[r2SCAN+rVV10 on rev-vdW-DF2 geometries] Si(111), with one OH on each top Si atom, ordered monolayer of the aminosilane C10H17NSi (O-H* + R-SiMe2(NMe2) → O-SiMe2R* + HNMe2, R = phenyl), molecular coverage 2.61 nm⁻², 2 per periodic cell (remark: this kind of calculation missed its lab check; such changes were mostly too negative): vacuum level shift ΔE_vac on coating, excluding band bending = -0.09 eV